Relaxed structures from a DFT study of Zn on Hf's site in HfSiO4 (I41/amd)

They can include metastable forms and reference structures, such as a clean host or a free molecule. Learned potentials proposed many of the starting structures, and made any amorphous part.

A periodic cell (Hf29O120Si30Zn, charge -1, net moment 1 μB), relaxed in HSE06:
180
Lattice="9.8718 3.2906 8.9562 3.2906 -9.8718 -8.9562 -3.2906 9.8718 -8.9562" pbc="T T T"
O -0.003 0.379 -16.616
Si -0.004 1.645 -15.643
O 1.222 -1.675 -15.243
O 1.208 1.645 -14.549
Hf 3.278 1.647 -14.187
O 3.295 -0.43 -13.77
O 0.001 3.73 -13.1
Si 3.296 -1.639 -12.689
Hf -0.001 1.643 -12.688
O 2.084 -4.958 -12.28
O 2.081 1.641 -12.259
O 4.503 1.637 -12.275
O 2.083 -1.638 -11.615
O 4.508 -1.637 -11.614
Si 3.289 -4.977 -11.179
Si 3.297 1.636 -11.192
Hf 0.004 4.937 -11.203
O -0.002 0.428 -10.78
O 6.585 0.432 -10.776
O 6.565 2.848 -10.785
O 0.001 2.859 -10.78
O 3.296 -6.15 -10.083
O 3.288 -3.72 -10.146
O 3.298 0.426 -10.112
O 3.296 2.849 -10.114
Hf 3.294 -1.67 -9.701
Si 0 1.644 -9.712
Si 6.581 1.646 -9.7
Hf 3.3 4.931 -9.706
Zn 3.222 -8.214 -9.53
O 1.213 -1.653 -9.292
O 5.373 -1.647 -9.287
O -1.208 4.946 -9.294
O 1.215 4.945 -9.296
O 5.349 4.932 -9.263
O 5.38 -4.922 -8.622
O 1.212 1.641 -8.635
O 5.368 1.644 -8.621
O 7.785 1.644 -8.618
O -1.198 8.214 -8.62
Hf 3.291 -4.995 -8.231
Si 6.582 -1.644 -8.207
Hf 3.296 1.635 -8.212
Si 0.004 4.946 -8.219
Si 6.593 4.933 -8.214
O 3.291 -2.87 -7.808
O 3.295 -0.442 -7.789
O 3.276 3.716 -7.792
O 3.287 6.145 -7.787
O 3.289 -6.96 -7.659
O 0.003 3.728 -7.155
O 6.59 -2.855 -7.13
O 6.571 -0.434 -7.129
O 6.583 3.725 -7.121
O 6.579 6.141 -7.121
O 0.01 6.152 -7.135
Hf -0.005 1.644 -6.756
Hf 6.57 -4.939 -6.72
Si 3.292 -1.667 -6.724
Hf 6.591 1.649 -6.714
Si 3.286 4.928 -6.716
Hf -0.01 8.236 -6.723
O 2.066 -4.909 -6.282
O 4.514 -4.907 -6.284
O 2.073 1.627 -6.306
O 8.647 1.614 -6.281
O 4.499 1.654 -6.292
O 2.078 8.235 -6.303
O 4.501 8.225 -6.301
O 2.079 -1.657 -5.646
O 4.502 -1.664 -5.642
O 8.661 -1.631 -5.643
O 2.074 4.934 -5.64
O 4.491 4.915 -5.63
O 8.655 4.935 -5.594
Si 3.291 -4.933 -5.227
Hf 6.583 -1.649 -5.223
Si 3.281 1.622 -5.226
Si 9.873 1.636 -5.227
Hf 6.586 4.936 -5.219
Hf -0.005 4.955 -5.229
Si 3.289 8.231 -5.226
O -0.012 0.433 -4.857
O -0.025 2.866 -4.871
O 6.594 -6.149 -4.81
O 6.6 -3.725 -4.804
O 6.57 0.43 -4.799
O 6.577 2.856 -4.799
O 0.01 7.019 -4.806
O 6.573 7.015 -4.803
O 9.866 -3.718 -4.159
O 3.286 7.016 -4.15
O 3.29 -3.726 -4.138
O 3.313 0.417 -4.148
O 9.877 0.429 -4.137
O 3.24 2.835 -4.135
O 9.872 2.847 -4.145
O 3.294 9.44 -4.147
Si -0.089 1.656 -3.814
Si 6.6 -4.939 -3.728
Hf 3.288 -1.654 -3.734
Hf 9.877 -1.651 -3.732
Si 6.59 1.643 -3.728
Hf 3.279 4.944 -3.729
Si 6.579 8.228 -3.728
O 5.372 -1.653 -3.316
O 1.209 -1.617 -3.326
O 7.794 -1.641 -3.316
O 1.206 4.916 -3.322
O 5.363 4.937 -3.313
O 7.787 4.939 -3.299
O 1.304 1.772 -2.908
O 5.379 -4.94 -2.659
O 7.798 1.643 -2.651
O 5.366 8.225 -2.653
O 7.793 8.227 -2.656
O 7.805 -4.94 -2.644
O 5.383 1.652 -2.641
Hf 9.91 -4.937 -2.206
Si 6.583 -1.646 -2.239
Hf 3.344 1.64 -2.191
Hf 9.88 1.639 -2.246
Si 6.572 4.943 -2.231
Hf 3.292 8.233 -2.236
O 3.29 -2.858 -1.825
O 9.858 -2.851 -1.83
O 3.308 -0.441 -1.83
O 9.877 -0.434 -1.82
O 3.319 3.735 -1.832
O 3.284 6.152 -1.827
O 6.582 -2.856 -1.16
O 6.58 -0.431 -1.163
O 6.576 3.728 -1.156
O 6.573 6.156 -1.156
O 6.578 10.313 -1.187
Si 3.294 -1.648 -0.746
Si 9.871 -1.648 -0.745
Hf 6.591 1.648 -0.734
Si 3.292 4.94 -0.748
Hf 6.582 8.255 -0.745
O 11.051 -4.937 -0.358
O 2.086 1.643 -0.426
O 4.51 1.646 -0.312
O 8.663 1.638 -0.334
O 4.501 8.23 -0.329
O 4.509 -1.642 0.327
O 8.655 -1.648 0.329
O 11.071 -1.642 0.341
O 4.505 4.94 0.328
O 8.659 4.936 0.321
Hf 6.583 -1.649 0.749
Si 3.234 1.647 0.714
Si 9.875 1.636 0.742
Hf 6.574 4.948 0.748
Hf 6.585 11.58 0.723
O 6.58 9.453 1.146
O 6.588 0.435 1.161
O 6.589 2.859 1.162
O 6.583 7.027 1.164
O 3.254 0.44 1.808
O 9.866 0.43 1.825
O 3.253 2.854 1.808
O 9.873 2.853 1.807
Hf 9.88 -1.653 2.24
Si 6.578 1.647 2.238
Si 6.58 8.25 2.23
O 5.367 4.935 2.647
O 7.788 4.938 2.648
O 5.362 1.643 3.306
O 7.79 1.643 3.314
O 7.793 8.244 3.308
Hf 9.87 1.637 3.732
Si 6.574 4.936 3.73
O 9.862 -0.432 4.153
O 6.571 3.719 4.797
Hf 6.584 1.654 5.225
O 8.664 1.671 5.635
O 8.64 4.927 6.216
Si 9.874 1.694 6.731
O 9.899 2.878 7.816

A periodic cell (Hf29O120Si30Zn, charge +2, net moment 2 μB), relaxed in HSE06:
180
Lattice="9.8718 3.2906 8.9562 3.2906 -9.8718 -8.9562 -3.2906 9.8718 -8.9562" pbc="T T T"
O -0.077 0.304 -16.659
Si 0.08 1.466 -15.607
O 1.218 -1.687 -15.238
O 1.243 1.516 -14.501
Hf 3.312 1.654 -14.099
O 3.326 -0.435 -13.761
O 0.047 3.715 -13.098
Si 3.305 -1.645 -12.69
Hf 0.01 1.642 -12.658
O 2.059 -4.919 -12.266
O 2.093 1.658 -12.233
O 4.519 1.67 -12.246
O 2.089 -1.629 -11.614
O 4.506 -1.646 -11.599
Si 3.271 -4.84 -11.23
Si 3.307 1.678 -11.171
Hf -0.014 4.942 -11.182
O -0.002 0.429 -10.782
O 6.588 0.429 -10.787
O -0.005 2.854 -10.776
O 6.59 2.853 -10.783
O 3.183 -6.148 -10.122
O 3.296 -3.702 -10.099
O 3.307 0.461 -10.107
O 3.295 2.887 -10.1
Zn 3.079 -8.612 -9.708
Hf 3.295 -1.586 -9.713
Si -0.002 1.64 -9.704
Si 6.586 1.64 -9.706
Hf 3.266 4.96 -9.676
O 1.21 -1.64 -9.297
O 5.363 -1.645 -9.283
O -1.22 4.923 -9.288
O 1.199 4.946 -9.278
O 5.363 4.932 -9.276
O 5.351 -4.947 -8.651
O 1.21 1.645 -8.63
O 7.792 1.61 -8.626
O 5.373 1.655 -8.634
O -1.21 8.224 -8.614
Hf 3.334 -4.809 -8.16
Si 6.579 -1.641 -8.211
Hf 3.302 1.675 -8.217
Si -0.014 4.938 -8.208
Si 6.615 4.933 -8.238
O 3.289 -2.823 -7.791
O 3.293 -0.411 -7.799
O 3.279 3.743 -7.786
O 3.279 6.163 -7.788
O 3.858 -7.128 -7.729
O 6.632 3.727 -7.151
O 6.605 6.144 -7.159
O 6.579 -2.853 -7.133
O 6.573 -0.435 -7.128
O -0.007 3.724 -7.13
O -0.008 6.147 -7.127
Hf 6.612 -4.894 -6.671
Si 3.294 -1.604 -6.709
Hf 0.011 1.638 -6.745
Hf 6.6 1.641 -6.73
Si 3.29 4.952 -6.709
Hf -0.012 8.233 -6.721
O 2.126 -5.021 -6.345
O 4.518 -4.874 -6.292
O 8.651 1.567 -6.285
O 2.085 1.654 -6.328
O 4.518 1.66 -6.328
O 2.075 8.238 -6.314
O 4.499 8.236 -6.309
O 8.698 5.042 -5.693
O 2.078 -1.638 -5.648
O 4.501 -1.638 -5.636
O 8.653 -1.648 -5.634
O 2.082 4.948 -5.625
O 4.515 4.949 -5.649
Si 3.304 1.653 -5.272
Hf 6.594 4.929 -5.252
Si 3.304 -4.95 -5.213
Hf 6.575 -1.622 -5.22
Si 9.867 1.62 -5.221
Hf -0.005 4.938 -5.25
Si 3.284 8.229 -5.232
O 6.562 -6.125 -4.757
O 6.587 -3.701 -4.793
O 0.085 0.417 -4.819
O 6.556 0.439 -4.795
O 0.055 2.86 -4.802
O 6.592 2.86 -4.809
O 0.013 7.004 -4.797
O 6.579 6.997 -4.832
O 3.255 -3.73 -4.152
O 3.292 0.443 -4.187
O 9.835 2.848 -4.156
O 3.302 2.862 -4.188
O 3.28 7.017 -4.154
O 9.846 -3.715 -4.141
O 9.879 0.427 -4.124
O 3.292 9.435 -4.149
Si 0.112 1.632 -3.765
Si 6.552 -4.904 -3.706
Hf 3.277 -1.661 -3.734
Hf 9.84 -1.641 -3.732
Si 6.589 1.653 -3.727
Hf 3.307 4.957 -3.738
Si 6.583 8.197 -3.739
O 1.207 -1.699 -3.342
O 5.351 -1.634 -3.304
O 7.777 -1.622 -3.31
O 1.212 4.924 -3.285
O 5.371 4.919 -3.328
O 7.796 4.922 -3.339
O 5.366 8.191 -2.672
O 7.795 8.178 -2.667
O 5.35 -4.887 -2.629
O 7.766 -4.919 -2.632
O 7.789 1.64 -2.637
O 1.184 1.676 -2.572
O 5.377 1.654 -2.626
Hf 3.315 1.656 -2.377
Hf 9.881 1.641 -2.25
Si 6.585 4.912 -2.256
Hf 9.78 -4.928 -2.214
Si 6.566 -1.629 -2.234
Hf 3.298 8.221 -2.237
O 3.245 3.719 -1.854
O 9.855 -2.854 -1.839
O 3.286 -2.838 -1.824
O 3.213 -0.405 -1.845
O 9.883 -0.43 -1.81
O 3.304 6.14 -1.827
O 6.562 -0.414 -1.157
O 6.569 3.699 -1.173
O 6.582 6.111 -1.164
O 6.583 10.211 -1.191
O 6.588 -2.833 -1.147
Si 9.892 -1.653 -0.752
Si 3.276 -1.615 -0.754
Si 3.292 4.921 -0.758
Hf 6.615 1.644 -0.735
Hf 6.575 8.182 -0.749
O 11.076 -4.891 -0.412
O 4.026 1.672 -0.39
O 8.646 1.634 -0.324
O 4.497 8.215 -0.335
O 11.165 -1.715 0.268
O 4.493 -1.6 0.322
O 8.698 -1.637 0.344
O 1.483 2.124 0.283
O 4.488 4.912 0.338
O 8.656 4.915 0.328
Hf 6.573 -1.64 0.743
Si 9.878 1.634 0.742
Hf 6.578 4.926 0.737
Hf 6.579 11.445 0.738
Si 3.086 1.747 0.89
O 6.517 0.451 1.141
O 6.518 2.842 1.139
O 6.566 6.978 1.173
O 6.585 9.392 1.156
O 9.91 0.406 1.803
O 3.165 0.467 1.848
O 9.865 2.841 1.82
O 3.323 2.907 1.954
Hf 9.863 -1.672 2.242
Si 6.559 1.647 2.242
Si 6.575 8.197 2.244
O 5.387 4.918 2.677
O 7.816 4.931 2.66
O 7.796 1.641 3.288
O 5.375 1.65 3.346
O 7.788 8.2 3.322
Hf 9.877 1.612 3.719
Si 6.611 4.957 3.735
O 9.893 -0.467 4.127
O 6.655 3.742 4.831
Hf 6.603 1.62 5.234
O 8.67 1.602 5.615
O 8.564 4.767 6.066
Si 9.878 1.559 6.703
O 9.892 2.715 7.814

A periodic cell (Hf29O120Si30Zn, charge +1, net moment 1 μB), relaxed in HSE06:
180
Lattice="9.8718 3.2906 8.9562 3.2906 -9.8718 -8.9562 -3.2906 9.8718 -8.9562" pbc="T T T"
O -0.074 0.267 -16.61
Si 0.068 1.46 -15.608
O 1.223 -1.711 -15.23
O 1.234 1.53 -14.498
Hf 3.306 1.651 -14.105
O 3.317 -0.441 -13.763
O 0.05 3.715 -13.093
Si 3.305 -1.65 -12.691
Hf 0.01 1.639 -12.657
O 2.063 -4.924 -12.255
O 2.09 1.655 -12.233
O 4.514 1.654 -12.249
O 2.09 -1.631 -11.612
O 4.507 -1.644 -11.601
Si 3.281 -4.837 -11.229
Si 3.306 1.672 -11.172
Hf 0.004 4.938 -11.181
O -0.001 0.427 -10.778
O 6.589 0.429 -10.784
O -0.002 2.85 -10.771
O 6.608 2.851 -10.782
O 3.236 -6.129 -10.101
O 3.296 -3.694 -10.102
O 3.303 0.456 -10.107
O 3.297 2.881 -10.103
Zn 3.028 -8.548 -9.902
Hf 3.296 -1.587 -9.711
Si -0.001 1.637 -9.695
Si 6.591 1.64 -9.705
Hf 3.3 4.957 -9.692
O 1.21 -1.639 -9.294
O 5.364 -1.644 -9.284
O -1.209 4.924 -9.289
O 1.213 4.941 -9.283
O 5.36 4.927 -9.269
O 5.345 -4.953 -8.661
O 1.212 1.641 -8.624
O 7.791 1.609 -8.618
O 5.374 1.655 -8.639
O -1.204 8.214 -8.616
Hf 3.328 -4.82 -8.161
Si 6.581 -1.642 -8.213
Hf 3.3 1.675 -8.214
Si 0 4.934 -8.212
Si 6.595 4.935 -8.219
O 3.286 -2.829 -7.791
O 3.295 -0.416 -7.798
O 3.286 3.74 -7.785
O 3.283 6.164 -7.788
O 3.835 -7.144 -7.739
O 6.576 -2.857 -7.139
O 6.573 -0.439 -7.127
O -0.003 3.721 -7.134
O 6.61 3.728 -7.127
O 0.004 6.143 -7.129
O 6.576 6.148 -7.135
Hf 6.613 -4.9 -6.676
Si 3.294 -1.61 -6.709
Hf 0.007 1.636 -6.711
Hf 6.602 1.643 -6.727
Si 3.292 4.951 -6.712
Hf -0.014 8.228 -6.721
O 2.125 -5.024 -6.339
O 4.517 -4.883 -6.296
O 8.647 1.546 -6.272
O 2.092 1.652 -6.325
O 4.522 1.654 -6.338
O 2.075 8.239 -6.313
O 4.498 8.242 -6.308
O 8.691 5.047 -5.686
O 4.504 -1.651 -5.641
O 8.656 -1.65 -5.638
O 2.079 -1.637 -5.646
O 2.084 4.944 -5.629
O 4.511 4.956 -5.645
Si 3.314 1.65 -5.273
Hf -0.003 4.922 -5.251
Si 3.307 -4.953 -5.211
Hf 6.578 -1.628 -5.222
Si 9.869 1.608 -5.218
Hf 6.591 4.933 -5.245
Si 3.283 8.235 -5.23
O 6.578 -6.128 -4.761
O 6.598 -3.707 -4.799
O 0.056 0.433 -4.816
O 6.554 0.436 -4.792
O 0.037 2.86 -4.814
O 6.594 2.859 -4.801
O 0.017 6.997 -4.795
O 6.583 7.007 -4.822
O 3.263 -3.731 -4.153
O 9.854 -3.726 -4.159
O 3.331 0.433 -4.2
O 9.839 2.842 -4.157
O 3.337 2.866 -4.2
O 3.283 7.019 -4.155
O 9.883 0.418 -4.115
O 3.292 9.439 -4.148
Si 6.588 -4.908 -3.703
Hf 3.278 -1.659 -3.735
Hf 9.846 -1.66 -3.73
Si 0.032 1.647 -3.722
Si 6.59 1.649 -3.723
Hf 3.309 4.954 -3.742
Si 6.59 8.212 -3.735
O 1.209 -1.687 -3.338
O 5.356 -1.643 -3.308
O 7.781 -1.623 -3.313
O 1.218 4.931 -3.289
O 5.374 4.928 -3.325
O 7.798 4.925 -3.332
O 1.263 1.662 -2.657
O 5.372 8.199 -2.668
O 7.803 8.188 -2.664
O 5.37 -4.894 -2.637
O 7.796 -4.91 -2.63
O 7.797 1.637 -2.637
O 5.388 1.652 -2.617
Hf 3.298 1.651 -2.388
Si 6.587 4.918 -2.251
Hf 9.887 -4.937 -2.236
Si 6.57 -1.632 -2.237
Hf 9.883 1.636 -2.248
Hf 3.302 8.229 -2.241
O 3.227 -0.419 -1.853
O 3.252 3.725 -1.865
O 9.852 -2.851 -1.841
O 3.293 -2.846 -1.824
O 9.884 -0.43 -1.802
O 3.302 6.146 -1.828
O 6.566 -0.415 -1.162
O 6.571 3.703 -1.172
O 6.584 6.118 -1.162
O 6.582 10.222 -1.195
O 6.589 -2.831 -1.147
Si 3.281 -1.621 -0.756
Si 3.291 4.922 -0.765
Si 9.89 -1.658 -0.75
Hf 6.613 1.644 -0.74
Hf 6.583 8.193 -0.747
O 3.998 1.666 -0.393
O 11.07 -4.886 -0.349
O 8.646 1.639 -0.322
O 4.5 8.216 -0.334
O 11.158 -1.714 0.278
O 4.497 -1.602 0.321
O 8.695 -1.639 0.346
O 1.452 2.1 0.274
O 4.485 4.911 0.33
O 8.654 4.913 0.333
Hf 6.575 -1.644 0.742
Si 9.876 1.635 0.746
Hf 6.579 4.928 0.744
Hf 6.581 11.464 0.738
Si 3.053 1.739 0.882
O 6.522 0.447 1.132
O 6.503 2.836 1.135
O 6.576 6.984 1.171
O 6.589 9.395 1.153
O 9.906 0.41 1.806
O 3.145 0.461 1.846
O 9.867 2.844 1.822
O 3.3 2.901 1.946
Si 6.549 1.639 2.237
Si 6.58 8.201 2.243
Hf 9.861 -1.665 2.25
O 5.378 4.935 2.652
O 7.797 4.905 2.657
O 5.356 1.616 3.327
O 7.786 1.642 3.283
O 7.791 8.207 3.322
Hf 9.871 1.646 3.728
Si 6.588 4.925 3.737
O 9.894 -0.454 4.131
O 6.547 3.706 4.798
Hf 6.596 1.645 5.228
O 8.669 1.62 5.619
O 8.612 4.917 6.187
Si 9.878 1.581 6.709
O 9.902 2.733 7.826

A periodic cell (Hf29O120Si30Zn), relaxed in HSE06:
180
Lattice="9.8718 3.2906 8.9562 3.2906 -9.8718 -8.9562 -3.2906 9.8718 -8.9562" pbc="T T T"
O -0.08 0.26 -16.569
Si 0.077 1.464 -15.593
O 1.222 -1.708 -15.229
O 1.241 1.53 -14.482
Hf 3.312 1.649 -14.095
O 3.315 -0.441 -13.752
O 0.046 3.717 -13.09
Si 3.301 -1.656 -12.684
Hf 0.006 1.644 -12.654
O 2.075 -4.962 -12.265
O 2.087 1.649 -12.222
O 4.512 1.644 -12.244
O 2.084 -1.634 -11.611
O 4.507 -1.647 -11.6
Si 3.278 -4.981 -11.167
Si 3.305 1.654 -11.163
Hf 0.002 4.941 -11.189
O -0.01 0.429 -10.779
O 6.591 0.43 -10.785
O -0.008 2.854 -10.771
O 6.594 2.851 -10.789
O 3.294 -3.716 -10.128
O 3.302 0.437 -10.101
O 3.296 2.869 -10.1
Zn 3.066 -8.329 -9.957
O 3.249 -6.129 -10.034
Hf 3.292 -1.64 -9.709
Si -0.006 1.64 -9.697
Si 6.587 1.644 -9.709
Hf 3.296 4.951 -9.692
O 1.197 -1.645 -9.297
O 5.37 -1.648 -9.286
O -1.211 4.938 -9.292
O 1.208 4.942 -9.285
O 5.351 4.924 -9.265
O 5.387 -4.926 -8.621
O 1.21 1.641 -8.629
O 7.785 1.617 -8.62
O 5.371 1.654 -8.641
O -1.209 8.231 -8.622
Hf 3.31 -4.903 -8.26
Si 6.584 -1.638 -8.213
Hf 3.298 1.652 -8.216
Si -0.003 4.94 -8.209
Si 6.593 4.933 -8.222
O 3.283 -2.863 -7.813
O 3.293 -0.441 -7.799
O 3.28 3.73 -7.786
O 3.274 6.157 -7.79
O 3.884 -7.162 -7.725
O 6.596 -2.847 -7.134
O 6.569 -0.433 -7.131
O -0.008 3.724 -7.139
O 6.606 3.729 -7.124
O 0.002 6.15 -7.13
O 6.569 6.146 -7.138
Hf 6.593 -4.898 -6.69
Si 3.293 -1.653 -6.726
Hf 0.002 1.644 -6.718
Hf 6.601 1.646 -6.728
Si 3.287 4.943 -6.714
Hf -0.018 8.223 -6.714
O 2.121 -5.054 -6.35
O 4.521 -4.909 -6.3
O 8.64 1.541 -6.27
O 2.093 1.641 -6.33
O 4.521 1.649 -6.341
O 2.072 8.238 -6.309
O 4.495 8.242 -6.309
O 2.079 -1.658 -5.655
O 4.503 -1.672 -5.651
O 8.695 5.061 -5.679
O 8.657 -1.635 -5.641
O 2.079 4.943 -5.631
O 4.505 4.953 -5.646
Si 3.313 1.643 -5.276
Si 3.305 -4.962 -5.233
Hf 6.582 -1.63 -5.223
Si 9.865 1.61 -5.221
Hf -0.006 4.925 -5.214
Hf 6.582 4.942 -5.244
Si 3.284 8.234 -5.23
O 6.58 -6.134 -4.755
O 6.593 -3.708 -4.799
O 0.049 0.429 -4.838
O 6.548 0.437 -4.793
O 0.042 2.85 -4.836
O 6.591 2.863 -4.802
O 0.013 7.004 -4.799
O 6.578 7.012 -4.819
O 3.257 -3.738 -4.166
O 9.839 -3.721 -4.16
O 3.339 0.426 -4.205
O 9.831 2.845 -4.158
O 3.338 2.86 -4.204
O 3.281 7.02 -4.154
O 9.884 0.423 -4.115
O 3.293 9.44 -4.148
Si 6.587 -4.91 -3.705
Hf 3.275 -1.664 -3.747
Hf 9.87 -1.659 -3.724
Si 0.03 1.64 -3.745
Si 6.586 1.652 -3.726
Hf 3.276 4.95 -3.738
Si 6.588 8.222 -3.739
O 1.207 -1.648 -3.335
O 5.354 -1.643 -3.314
O 7.781 -1.625 -3.313
O 1.199 4.908 -3.303
O 5.364 4.932 -3.324
O 7.791 4.931 -3.332
O 1.27 1.644 -2.698
O 5.372 8.218 -2.668
O 7.799 8.205 -2.663
O 5.368 -4.897 -2.638
O 7.793 -4.91 -2.627
O 7.789 1.639 -2.639
O 5.382 1.659 -2.623
Hf 3.292 1.652 -2.388
Si 6.577 4.931 -2.251
Hf 9.891 -4.933 -2.232
Si 6.567 -1.633 -2.24
Hf 9.878 1.635 -2.249
Hf 3.297 8.227 -2.241
O 3.232 -0.414 -1.854
O 3.248 3.72 -1.857
O 3.288 -2.842 -1.832
O 9.849 -2.849 -1.829
O 9.872 -0.43 -1.809
O 3.298 6.143 -1.83
O 6.574 -2.834 -1.152
O 6.552 -0.412 -1.168
O 6.57 3.712 -1.174
O 6.583 6.136 -1.166
O 6.582 10.276 -1.198
Si 3.277 -1.618 -0.76
Si 3.293 4.922 -0.762
Hf 6.584 8.224 -0.753
Si 9.867 -1.648 -0.742
Hf 6.595 1.649 -0.742
O 11.06 -4.909 -0.356
O 4.033 1.66 -0.39
O 8.633 1.641 -0.326
O 4.502 8.226 -0.337
O 4.491 -1.608 0.319
O 8.65 -1.637 0.332
O 11.076 -1.648 0.341
O 1.494 2.057 0.301
O 4.504 4.912 0.316
O 8.651 4.921 0.33
Hf 6.566 -1.646 0.744
Si 9.864 1.64 0.742
Hf 6.574 4.943 0.745
Hf 6.575 11.501 0.722
Si 3.09 1.73 0.892
O 6.512 0.451 1.132
O 6.503 2.842 1.137
O 6.587 9.415 1.144
O 6.578 7.003 1.165
O 9.873 0.426 1.814
O 9.864 2.853 1.811
O 3.176 0.455 1.86
O 3.334 2.896 1.951
Hf 9.872 -1.656 2.233
Si 6.549 1.643 2.237
Si 6.58 8.221 2.238
O 5.373 4.945 2.646
O 7.791 4.915 2.657
O 5.362 1.615 3.334
O 7.785 1.647 3.284
O 7.79 8.219 3.319
Hf 9.87 1.648 3.723
Si 6.577 4.932 3.734
O 9.899 -0.444 4.131
O 6.537 3.709 4.793
Hf 6.598 1.649 5.228
O 8.669 1.649 5.619
O 8.601 4.927 6.149
Si 9.875 1.655 6.719
O 9.878 2.824 7.824

A periodic cell (Hf29O120Si30Zn, charge -1, net moment 1 μB), relaxed in HSE06:
180
Lattice="9.8718 3.2906 8.9562 3.2906 -9.8718 -8.9562 -3.2906 9.8718 -8.9562" pbc="T T T"
O 0.011 0.367 -16.614
Si 0.005 1.644 -15.66
O 1.225 -1.683 -15.23
O 1.218 1.645 -14.555
Hf 3.271 1.642 -14.136
O 3.289 -0.442 -13.757
O -0.003 3.732 -13.094
Si 3.292 -1.656 -12.681
Hf -0.012 1.645 -12.688
O 2.079 -4.965 -12.271
O 2.076 1.639 -12.251
O 4.494 1.632 -12.265
O 2.078 -1.65 -11.608
O 4.504 -1.649 -11.606
Si 3.288 -4.986 -11.176
Si 3.289 1.633 -11.178
Hf -0.004 4.938 -11.194
O -0.009 0.432 -10.776
O 6.583 0.428 -10.777
O 6.562 2.846 -10.792
O -0.006 2.859 -10.774
O 3.298 -6.162 -10.079
O 3.288 -3.732 -10.14
O 3.291 0.419 -10.108
O 3.284 2.849 -10.11
Zn 3.083 -8.229 -9.782
Hf 3.287 -1.678 -9.695
Si -0.006 1.644 -9.7
Si 6.577 1.645 -9.705
Hf 3.292 4.934 -9.703
O 1.205 -1.651 -9.287
O 5.369 -1.655 -9.286
O -1.213 4.944 -9.287
O 1.206 4.94 -9.291
O 5.326 4.938 -9.257
O 5.376 -4.926 -8.606
O 1.207 1.639 -8.625
O 5.363 1.646 -8.633
O 7.779 1.643 -8.619
O -1.203 8.215 -8.604
Hf 3.281 -5.003 -8.222
Si 6.578 -1.641 -8.207
Hf 3.289 1.635 -8.21
Si -0.002 4.933 -8.211
Si 6.57 4.939 -8.214
O 3.284 -2.873 -7.805
O 3.29 -0.447 -7.789
O 3.274 3.72 -7.788
O 3.27 6.15 -7.789
O 3.301 -6.951 -7.657
O 6.589 -2.849 -7.127
O 6.568 -0.431 -7.131
O -0.006 3.719 -7.141
O 6.577 3.73 -7.124
O 0.008 6.138 -7.127
O 6.576 6.147 -7.122
Hf 6.569 -4.912 -6.708
Si 3.288 -1.669 -6.723
Hf -0.006 1.641 -6.71
Hf 6.592 1.654 -6.723
Si 3.285 4.935 -6.717
Hf -0.012 8.197 -6.705
O 2.063 -4.907 -6.278
O 4.513 -4.901 -6.273
O 2.086 1.637 -6.305
O 4.51 1.644 -6.323
O 8.648 1.615 -6.281
O 2.073 8.227 -6.297
O 4.496 8.228 -6.299
O 2.078 -1.657 -5.64
O 4.499 -1.669 -5.641
O 8.654 -1.626 -5.642
O 2.076 4.933 -5.634
O 4.497 4.947 -5.64
O 8.662 4.936 -5.603
Si 3.286 -4.93 -5.221
Hf 6.578 -1.637 -5.22
Si 3.306 1.642 -5.243
Si 9.87 1.635 -5.221
Hf -0.008 4.913 -5.214
Hf 6.587 4.94 -5.225
Si 3.286 8.229 -5.222
O 6.583 -6.146 -4.801
O 6.59 -3.718 -4.799
O 0.002 0.432 -4.84
O 6.569 0.436 -4.806
O 0.003 2.849 -4.84
O 6.579 2.861 -4.806
O 0.01 7.002 -4.798
O 6.573 7.018 -4.8
O 9.834 -3.714 -4.164
O 3.342 0.424 -4.172
O 3.34 2.861 -4.173
O 3.282 -3.722 -4.133
O 9.868 0.43 -4.131
O 9.87 2.849 -4.141
O 3.284 7.014 -4.146
O 3.286 9.438 -4.143
Si 6.587 -4.933 -3.723
Hf 3.275 -1.652 -3.738
Hf 9.87 -1.652 -3.728
Si 0.01 1.64 -3.736
Si 6.58 1.649 -3.732
Hf 3.277 4.937 -3.74
Si 6.575 8.232 -3.726
O 1.206 -1.622 -3.319
O 5.355 -1.635 -3.307
O 7.78 -1.635 -3.316
O 1.207 4.905 -3.316
O 5.353 4.932 -3.306
O 7.781 4.941 -3.303
O 1.295 1.642 -2.781
O 5.366 -4.933 -2.656
O 5.371 1.65 -2.653
O 7.79 1.648 -2.652
O 5.362 8.223 -2.651
O 7.789 8.23 -2.652
O 7.79 -4.938 -2.641
Hf 3.27 1.644 -2.312
Hf 9.902 -4.935 -2.231
Si 6.572 -1.641 -2.237
Hf 9.874 1.642 -2.241
Si 6.567 4.945 -2.231
Hf 3.288 8.224 -2.235
O 3.287 -2.838 -1.826
O 9.847 -2.848 -1.831
O 3.256 -0.4 -1.788
O 9.868 -0.432 -1.816
O 3.255 3.69 -1.791
O 3.283 6.129 -1.829
O 6.571 -2.852 -1.16
O 6.575 -0.428 -1.16
O 6.572 3.728 -1.157
O 6.572 6.156 -1.155
O 6.578 10.309 -1.184
Hf 6.589 1.65 -0.751
Si 3.284 -1.638 -0.737
Si 9.862 -1.648 -0.743
Si 3.281 4.929 -0.74
Hf 6.578 8.254 -0.741
O 11.018 -4.935 -0.366
O 2.037 1.644 -0.263
O 4.493 1.644 -0.335
O 8.654 1.642 -0.33
O 4.496 8.225 -0.33
O 4.503 -1.641 0.331
O 8.647 -1.646 0.332
O 11.065 -1.644 0.341
O 4.5 4.935 0.326
O 8.652 4.934 0.331
Si 9.867 1.639 0.747
Hf 6.577 11.58 0.734
Hf 6.577 -1.648 0.75
Si 3.369 1.643 0.801
Hf 6.575 4.949 0.751
O 6.569 0.437 1.161
O 6.567 2.857 1.162
O 6.577 7.026 1.167
O 6.577 9.451 1.151
O 3.29 0.419 1.825
O 9.859 0.432 1.827
O 3.29 2.868 1.824
O 9.866 2.854 1.816
Hf 9.875 -1.647 2.245
Si 6.57 1.647 2.242
Si 6.576 8.248 2.236
O 5.359 4.941 2.645
O 7.779 4.935 2.653
O 5.35 1.637 3.31
O 7.781 1.645 3.318
O 7.788 8.237 3.316
Hf 9.866 1.655 3.738
Si 6.566 4.937 3.732
O 9.858 -0.427 4.157
O 6.54 3.714 4.79
Hf 6.584 1.653 5.228
O 8.66 1.67 5.64
O 8.603 4.933 6.183
Si 9.87 1.69 6.735
O 9.883 2.867 7.832
